We ran transition-state theory on r2SCAN+rVV10 on the reaction Ru(EtCp)* + H2 → RuH(EtCp)* + H* (with that H on an atom that held the fragment) on methylated amorphous SiO2 (a model of SiOCH), with 2.8 Si-CH3 and 1.4 OH per nm², carrying the product of O-H* + Ru(EtCp)2 → O-Ru(EtCp)* + EtCpH (supercell area 1.45 nm², p_gas = 10 Pa) (remark: not checked against measurements; one patch of a glass that a learned potential made; the precursor's own reaction is doubtful; the slab may have a lower form) and found that its Arrhenius activation energy of the reaction from the adsorbed state (250 °C) is 0.93 eV, its log10 of the prefactor of the reaction from the adsorbed state in s⁻¹ (250 °C) is 13.2, its log10 of the rate constant of the reaction from the adsorbed state in s⁻¹ (250 °C) is 4.2 and its log10 of the forward rate per site in s⁻¹, ignoring the reverse reaction (250 °C) is -1.9.